Computed values

## (110) tetragonal GdMn4Al8 surface (I4/mmm), 2 Mn termination above 2 Al and, on the other side, 2 Al termination above 2 Al and GdMn2
DFT-r2SCAN results
average surface energy of the two slab faces: 1.76 J m-2
half the trace of the mean surface stress tensor (tensile positive): 1.0 N/m

## (10-11) rhombohedral Sr3CaRhO6 surface (R-3c), Sr termination above O and, on the other side, O termination above SrCa
DFT-r2SCAN results
average surface energy of the two slab faces: 1.24 J m-2
half the trace of the mean surface stress tensor (tensile positive): 0.2 N/m

## (001) alpha-CuInSe2 surface, 2 Se termination above CuIn and, on the other side, CuIn termination above 2 Se
DFT-r2SCAN results
average surface energy of the two slab faces: 0.73 J m-2
half the trace of the mean surface stress tensor (tensile positive): 0.9 N/m

## La3Pt2Si2N3 (I4/mmm), (101) surface, ending in La over N and La and, on the other side, ending in Pt over Si
DFT-r2SCAN results
average surface energy of the two slab faces: 1.27 J m-2
half the trace of the mean surface stress tensor (tensile positive): 0.7 N/m

## EuAg5 (P6/mmm), (10-10) surface, ending in half a plane of Ag over 2 Ag and, on the other side, ending in half a plane of Ag over EuAg
DFT-r2SCAN results
average surface energy of the two slab faces: 0.90 J m-2
half the trace of the mean surface stress tensor (tensile positive): 0.6 N/m

## (001) monoclinic CaCuP4O12 surface (C2/c), 2 O termination above O
DFT-r2SCAN results
average surface energy of the two slab faces: 0.61 J m-2
E_CBM − E_SS (lowest unoccupied surface state): 0.25 eV
half the trace of the mean surface stress tensor (tensile positive): 0.3 N/m

## CeCuAl3 (I4mm), (112) surface, ending in Cu over CeAl2 and, on the other side, ending in Al over CeAl2
DFT-r2SCAN results
average surface energy of the two slab faces: 1.35 J m-2
half the trace of the mean surface stress tensor (tensile positive): 0.7 N/m

## (110) orthorhombic LaNi4Rh surface (Cmmm), Ni termination above NiRh and, on the other side, LaNi termination above Ni
DFT-r2SCAN results
average surface energy of the two slab faces: 1.87 J m-2
half the trace of the mean surface stress tensor (tensile positive): 1.5 N/m

## (100) tetragonal La2CuAuAl6 surface (P4mm), LaCuAl3 termination above LaAuAl3 and, on the other side, LaAuAl3 termination above LaCuAl3
DFT-r2SCAN results
average surface energy of the two slab faces: 1.33 J m-2
half the trace of the mean surface stress tensor (tensile positive): 1.6 N/m

## (001) orthorhombic ZrPd5 surface (Cmmm), 3 Pd termination above ZrPd2 and, on the other side, ZrPd2 termination above 3 Pd
DFT-r2SCAN results
average surface energy of the two slab faces: 1.86 J m-2
half the trace of the mean surface stress tensor (tensile positive): 2.0 N/m

## (001) tetragonal CaMnIrGe2 surface (I-4m2), a half layer of Ca termination above Ge
DFT-r2SCAN results
average surface energy of the two slab faces: 1.17 J m-2
half the trace of the mean surface stress tensor (tensile positive): 0.7 N/m

## (11-20) hexagonal Sc3Ni2Zn3 surface (P-62m), Zn termination above 2 Sc and, on the other side, 2 Zn termination above 2 Ni
DFT-r2SCAN results
average surface energy of the two slab faces: 1.60 J m-2
half the trace of the mean surface stress tensor (tensile positive): 1.0 N/m